First-principles data

ωB97M-V/SMD//B3LYP-D4 predicts that the Si(CH3)2(NH2)-NHSiH3 + OH⁻ + N(CH3)4⁺ reaction (aqueous, Si-N cleavage, SiCN cluster model) (3 further explicit waters, etchant at 1 mol/L, its parts already together, associative path) (remark: this method missed its lab check; ωB97M-V's Si-N barriers are far below those from measured etch rates) has an in vacuo electronic energy contribution to the free energy of activation at 25 °C of -36.5 kJ mol⁻¹, an implicit solvation contribution to the free energy barrier at 25 °C of 45.3 kJ mol⁻¹, a ZPE contribution to ΔG‡ at 25 °C of 9.7 kJ mol⁻¹, a thermal enthalpy contribution to ΔG‡ at 25 °C of -4.7 kJ mol⁻¹ and a −TΔ‡S (25 °C) of 65.7 kJ mol⁻¹.